Crystal, Symmetry, System, Functional, Remark, Result, experimental value
CoBTe3, P-3, -, r2SCAN+rVV10, the magnetic order is undecided, maximum local magnetic moment 2.22 μ_B; saturation magnetization 0.10 T; absolute value of the spin polarization at E_F 73 %; energy of the lowest non-ferromagnetic order relative to the ferromagnetic state -3 meV per magnetic atom, -
NbRhGe, Pnma, -, the RPA on formation and cohesion (on r2SCAN's orbitals), -, formation energy from exact exchange plus RPA correlation (EXX+RPA) -0.68 eV atom⁻¹; cohesive energy E_coh from ACFDT-RPA 6.17 eV atom⁻¹, -
CuGa₂RhS₅, Pm, -, r2SCAN+rVV10, -, formation energy per atom -0.70 eV atom⁻¹, -
Y₆Mn₃Ni₇Ga₂, C2/m, (110) surface plane, DFT-r2SCAN, -, surface formation energy 1.42 J m-2, -
La₂Sn₂Te, I4/mmm, -, BEEF-vdW, -, D_calc 6.59 g/cm³; ΔE vs. competing phases 23 meV per atom; DOS(E_F) 0.62 per eV per atom, -
thorium diselenide, Pnma, -, DFT-HSE06, -, calculated band gap E_g 1.23 eV, -
Co₄Ga₃, I4/mmm, "double counting: fixed, bands: pbesol, kelvin: 600", "PBEsol+DMFT at 600 K with a fixed double counting, paramagnetic", -, DMFT-calculated electronic gap of the paramagnet 0.0 eV; m*/m_DFT from DMFT 2.36; Sommerfeld coefficient γ per formula unit from DMFT 50.6 mJ/(mol K²); largest long-lived local moment along one axis in paramagnetic DMFT 0.78 μ_B; largest single-axis instantaneous local moment from dynamical mean-field theory 1.56 μ_B, -
Ti₃OsIr, Cmcm, -, DFT-r2SCAN, -, shear modulus G 116 GPa; Young's modulus E 296 GPa, -
NdZn11, Pm-3m, -, DFT-r2SCAN, -, formation energy per atom -0.24 eV atom⁻¹, -
Na2UO4, Pbam, -, r2SCANh, -, calculated E_g (direct) 3.24 eV; calculated SOC-corrected band gap 2.93 eV; D_calc 6.02 g/cm³; ΔE vs. competing phases -25 meV per atom, "Na2UO4 (orthorhombic, Fmmm): density 5.51 g/cm³"
PdGeAs₂, Pna2₁, -, r2SCAN+rVV10, -, D_calc 7.24 g/cm³; ΔE vs. competing phases 19 meV per atom; cohesive energy per atom 3.91 eV atom⁻¹; DOS(E_F) 0.06 per eV per atom, -
ScAlSe₃, Pnma, no spin, r2SCAN+rVV10, -, mean atomic volume 24.1 A^3/atom, -
MgCrC, Pbcm, -, DFT-r2SCAN, -, shear modulus G 77 GPa; Young's modulus E 193 GPa, -
BiCu₃O₄, Pbcm, -, r2SCAN+rVV10, -, maximum local magnetic moment 0.55 μ_B; saturation magnetization 0.00 T; energy of the lowest non-ferromagnetic order relative to the ferromagnetic state -62 meV per magnetic atom, -
Co₂BPSe₆, R3, compare: mixture, BEEF-vdW against the same mixture relaxed again, relaxed again to a c axis 7% longer than its try's, BEEF-vdW energy relative to the mixture of competing phases -10 meV per atom, -
NaFeCr4S8, F-43m, -, DFT-r2SCAN, -, formation energy per atom -0.99 eV atom⁻¹, -
BaHg₂(AsO₄)₂, P1̄, -, DFT-r2SCAN, -, formation energy per atom -1.44 eV atom⁻¹, -
HgTi₂Te₄, Fd3̄m, -, DFT-r2SCAN, -, mean atomic volume 29.9 A^3/atom, -
Ca3Ru, R-3c, -, DFT-r2SCAN, -, net spin moment 0.10 μB per atom, -
MnInO₂(BO₃), P4bm, -, r2SCAN+U, -, D_calc 4.76 g/cm³; ΔE vs. competing phases 264 meV per atom; DOS(E_F) 0.02 per eV per atom, -
BaPdAl₂O₅, C2, -, DFT-r2SCAN, -, formation energy per atom -2.65 eV atom⁻¹, -
Fe2TaAl, P3m1, -, DFT-r2SCAN, -, K_0 178 GPa, -
Al₂C, P6₃/mmc, no spin, DFT-r2SCAN, -, formation energy per atom -0.07 eV atom⁻¹, -
TcSi₃, C2/c, -, DFT-r2SCAN, -, calculated band gap E_g 0.00 eV, -
NiSiBO₄, I4̄, "double counting: following, bands: r2scan, kelvin: 600", r2SCAN+DMFT at 600 K, -, DMFT fractional weight of one magnetic ion species in the states at the poorer gap edge 80 %, -
A15 Nb₃Cr, -, "double counting: fixed, bands: pbesol, kelvin: 600", PBEsol+DMFT at 600 K with a fixed double counting, -, "minimum of the magnetic-ion character at the VBM and at the CBM (DMFT, 0 if gapless or if the gap is set by a wide band) 0.00 %", -
BaRu₂O₆, P3̄1m, -, DFT-HSE06, -, formation energy per atom -1.50 eV atom⁻¹, -
YCoMnO₅, C2/c, -, r2SCAN+U, -, calculated band gap E_g 2.44 eV, -
Au₂SbSe₃, C2/m, no spin, r2SCAN+rVV10, -, mean atomic volume 26.1 A^3/atom, -
Li₂BaCl₄, I422, -, r2SCAN0, -, formation energy per atom -2.45 eV atom⁻¹, -
Mn₄NiIrAs, P4/mmm, -, DFT-r2SCAN, -, calculated band gap E_g 0.00 eV, -
Cu3HgS8, C2/m, -, r2SCAN+rVV10, -, net spin moment 0.00 μB per atom, -